* HfSiO4 (I41/amd), Si on Hf's site, charge +2, spin 1, about C1 symmetry, nucleus: Si with 4 O at 1.60 to 1.72 Å, 1.72 Å from the atom with the most spin: HSE06 (remark: a lower, rearranged state exists; the isotropic part lacks core polarization) isotropic HFCC of ²⁹Si 14.8 MHz, ²⁹Si anisotropic hyperfine parameter b (with A∥ = a + 2b) -0.48 MHz
* low-density a-InGaZnO4 (ρ = 5.24 g/cm³), In atom (bonded to 6 O; 3.42 Å from the defect) at interstitial H (charge -1; as H on metal; nearest metals Ga at 1.6 Å, In at 2.7 Å, Ga at 2.7 Å, Ga at 2.9 Å and Zn at 2.9 Å): r²SCAN (remark: not checked against measurements; a learned potential made the glass; usually not the lowest form at this charge; without the cell's charged background, about 0.2 eV higher per unit of positive charge; with the core hole its sign may differ) initial-state contribution to the In 1s binding energy shift from the average over In atoms in the defect-free film 0.00 eV, initial-state indium 1s core-electron binding energy minus that of the same atom without the defect -0.08 eV
* Ni-on-Al substitutional defect at a CsCl-type RuAl Σ5 (310)[001] symmetric tilt CSL boundary, solute coverage 3.55 atoms/nm²: PBEsol + Landauer transport (remark: the same calculation in r2SCAN missed its lab check on pure metals' clean boundaries; what a magnetic solute adds depends strongly on the functional; the functionals differ on the solute's moment; may not be converged; its magnetic state is unsure) AR_↑ 4.66 fΩ m², spin-down areal resistance 4.66 fΩ m²
* gaseous V(NEtMe)4, name: tetrakis(ethylmethylamido)vanadium: ωB97M-V without VV10//ωB97X-D3(BJ) (remark: not checked against measurements) isotropic static electronic polarizability 34.5 Å³
* an O vacancy in amorphous In-Ga-Zn oxide (In:Ga:Zn = 2:1:2), mean over O sites bonded to 1 In + 1 Ga + 2 Zn: r²SCAN (remark: a learned potential made the glass; not checked against measurements) ΔE relative to the O-site average, q = +2 0.05 eV
* Ge, substitutional Cu impurity, lowest formation energy configuration for each q: r²SCAN lowest diagonal component of the elastic dipole tensor in its principal axes, for charge state -2 and a Fermi level at the valence band edge (positive if it swells the crystal) -4.6 eV, elastic dipole P_mid (intermediate eigenvalue, positive for outward expansion of the crystal), charge -2, EF = VBM 0.8 eV, largest principal elastic dipole component, q = -2, Fermi level referenced to and set at the VBM (positive sign for lattice dilation) 0.8 eV
* gaseous Ga(Me-amd), name: (N,N'-dimethylacetamidinato)gallium: B2GP-PLYP-D3(BJ)//ωB97X-D3(BJ) (remark: not checked against measurements) VIE 7.55 eV, adiabatic IP 7.23 eV
* gas-phase reaction HfCp2Cl2 → HfCpCl2 + Cp: rev-vdW-DF2//PBE0-D3(BJ) (remark: not checked against measurements) molar reaction enthalpy at 298 K 365.0 kJ/mol